Calculated properties

La2Mg2Sb2P (I4/mmm, tetragonal) was studied in r²SCAN, where its density of states within about 0.2 eV of the Fermi level equals 0.348 states/eV per atom, its shear modulus (Hill average) equals 36.60 GPa, its Young's modulus (Hill average) equals 90.29 GPa, its elastic constant C11 equals 120.9 GPa, its elastic constant C12 equals 36.01 GPa and its elastic constant C13 equals 20.23 GPa.
NiAu5Sb (P4/mmm, tetragonal) was studied in r²SCAN, where its density of states within about 0.2 eV of the Fermi level equals 0.508 states/eV per atom, its shear modulus (Hill average) equals 21.86 GPa, its Young's modulus (Hill average) equals 61.75 GPa, its elastic constant C11 equals 136.6 GPa, its elastic constant C12 equals 102.1 GPa and its elastic constant C13 equals 109.8 GPa.
Cu2CoSnS4 (I-42m) was studied in PBEsol (remark: not the ground state), where its density of states within about 0.2 eV of the Fermi level equals 0.480 states/eV per atom, its spin polarisation near the Fermi level equals -49.40 % and its largest spin moment on one atom equals 1.848 μB.
Within HSE06, AlB2N2Sb (P3m1, trigonal) (using the AlB2N2As cell parameters) is found to have a density of states within about 0.2 eV of the Fermi level of 0.125 states/eV per atom.
Ta5Ag3 (C2/m) was studied in r²SCAN, where its density of states within about 0.2 eV of the Fermi level equals 0.805 states/eV per atom.
Ga4CuNi5 (P4/mmm, tetragonal) (under biaxial strain of -2.4% in the (001) plane) was studied in SOGGA, where its density of states within about 0.2 eV of the Fermi level equals 0.472 states/eV per atom and its mean in-plane stress, positive in tension equals -2.158 GPa.
Sc2Fe6N (P4/mmm, tetragonal) was studied in LDA, where its density of states within about 0.2 eV of the Fermi level equals 0.791 states/eV per atom, its spin polarisation near the Fermi level equals -37.30 % and its largest spin moment on one atom equals 1.829 μB.
Within r²SCAN, Pd4PtFeMn4 (P4mm, tetragonal) (using the Mn4FePtNi4 cell parameters) is found to have a density of states within about 0.2 eV of the Fermi level of 0.339 states/eV per atom, a spin polarisation near the Fermi level of -28.19 % and a largest spin moment on one atom of 4.043 μB.
rutile-type RuO2 was studied in HSE06, where its density of states within about 0.2 eV of the Fermi level equals 0.174 states/eV per atom.
Pt5Fe (P4/mmm, tetragonal) was studied in r²SCAN, where its density of states within about 0.2 eV of the Fermi level equals 1.060 states/eV per atom, its spin polarisation near the Fermi level equals -29.65 % and its largest spin moment on one atom equals 3.317 μB.
Ru2PtPdNi4 (Pmm2) (on the lattice of Fe2PtPdNi4) was studied in WC, where its density of states within about 0.2 eV of the Fermi level equals 1.665 states/eV per atom.
Within r²SCAN, NbBaP2 (R-3m, rhombohedral) is found to have a density of states within about 0.2 eV of the Fermi level of 0.612 states/eV per atom and a mean Fermi velocity of 3.696 10⁵ m/s.
Ga2AgAu (Cmcm, orthorhombic) was studied in PBEsol, where its density of states within about 0.2 eV of the Fermi level equals 0.294 states/eV per atom.
Within LDA, In4Ir3 (R-3m, rhombohedral) is found to have a density of states within about 0.2 eV of the Fermi level of 0.466 states/eV per atom.
CaCuOSe (P4/nmm) was studied in r²SCAN, where its density of states within about 0.2 eV of the Fermi level equals 0.871 states/eV per atom.
VRh3 (Pm-3m) (+1.6% biaxial strain in the (001) plane) was studied in PBEsol (remark: doubtful: the average over energy may be far from the value at the Fermi level itself, and can even change the other way), where its density of states within about 0.2 eV of the Fermi level equals 0.616 states/eV per atom.
Within WC, Al3Mn2Os (P4/mmm, tetragonal) is found to have a density of states within about 0.2 eV of the Fermi level of 0.820 states/eV per atom, a spin polarisation near the Fermi level of -66.57 % and a largest spin moment on one atom of 2.051 μB.
MoRu5 (Cmmm) was studied in PBEsol, where its density of states within about 0.2 eV of the Fermi level equals 1.090 states/eV per atom.
Within MN15-L, In3GaAs4 (I4/mmm) (at 1 GPa) is found to have a density of states within about 0.2 eV of the Fermi level of 0.539 states/eV per atom.
In3MgBa (I-4m2, tetragonal) (at a pressure of 3 GPa) was studied in PBEsol, where its density of states within about 0.2 eV of the Fermi level equals 0.303 states/eV per atom.
WZr6Sb2 (P-62m, hexagonal) was studied in PBEsol, where its density of states within about 0.2 eV of the Fermi level equals 0.743 states/eV per atom, its shear modulus (Hill average) equals 50.58 GPa, its Young's modulus (Hill average) equals 133.2 GPa, its elastic constant C11 equals 184.2 GPa, its elastic constant C12 equals 112.2 GPa and its elastic constant C13 equals 86.42 GPa.
Within vdW-DF2, AlNiPdTi (P-6m2, hexagonal) (under biaxial strain of +2% in the (10-10) plane) (remark: doubtful: the differences between the cells may be largely numerical noise or rounding) is found to have a density of states within about 0.2 eV of the Fermi level of 0.798 states/eV per atom.
Ni2Rh5 (I4/mmm, tetragonal) (at a pressure of 2 GPa) was studied in PBEsol, where its density of states within about 0.2 eV of the Fermi level equals 1.554 states/eV per atom, its spin polarisation near the Fermi level equals -9.29 % and its largest spin moment on one atom equals 0.271 μB.
Within LDA, Fe5Ir (P4/mmm) is found to have a density of states within about 0.2 eV of the Fermi level of 1.098 states/eV per atom, a spin polarisation near the Fermi level of 10.03 % and a largest spin moment on one atom of 2.158 μB.